{"compound": "V4Si4O13", "space_group": "P-1, no. 2", "method": "r²SCAN+U+rVV10", "E_form [eV atom⁻¹]": -2.72}
{"compound": "CaNbO4", "space_group": "P21/c", "method": "HSEsol", "E_form [eV atom⁻¹]": -2.77}
{"compound": "SrMn7O12", "space_group": "Im-3", "method": "r²SCAN+U", "E_form [eV atom⁻¹]": -2.16}
{"compound": "Sm4Co3Ga16", "space_group": "P4/mmm, no. 123", "method": "r2SCAN", "E_form [eV atom⁻¹]": -0.52}